Computed values

aqueous deprotonation reaction [Pt(CH3N5)(OH)(H2O)2]⁺ → [Pt(CH2N5)(OH)(H2O)2] + H⁺, ligand, in any protonation state: 5-aminotetrazolate by PBE0-D3(BJ)/SMD//B3LYP-D4 with 12 explicit outer waters (remark: the same calculation in ωB97M-V/SMD missed its lab check; the method's mean absolute error on like measurements is 2.2 log units) → pKa value at 25 °C 2.8
the aqueous equilibrium [Sn(H2PO4)(OH)3(H2O)2] ⇌ [Sn(HPO4)(OH)3(H2O)2]⁻ + H⁺, ligand, in any protonation state: phosphate by PBE0-D3(BJ)/SMD//B3LYP-D4 with no outer waters and a literature proton hydration energy (remark: the same calculation in ωB97M-V/SMD missed its lab check; the method's mean absolute error on like measurements is 4.1 log units) → pKa value at 25 °C 2.7
reaction [Pb(C5H7O2)(H2O)3]⁺ ⇌ [Pb(C5H7O2)(OH)] + 2 H2O + H⁺ in aqueous solution, ligand, in any protonation state: acetylacetonate by ωB97M-V/SMD//B3LYP-D4 with no outer waters and a literature proton hydration energy (remark: this method missed its lab check; the method's mean absolute error on like measurements is 4.1 log units) → pKa value at 25 °C 5.8, standard reaction free energy ΔG° at 25 °C 33.4 kJ/mol
[Al(C2H4NO2)(H2O)4]²⁺(aq) ⇌ [Al(C2H4NO2)(OH)(H2O)3]⁺(aq) + H⁺(aq), ligand, in any protonation state: glycinate by r²SCAN-D4/SMD//B3LYP-D4 with 12 explicit outer waters (remark: the same calculation in ωB97M-V/SMD missed its lab check; the method's mean absolute error on like measurements is 2.6 log units) → pKa value at 25 °C 2.3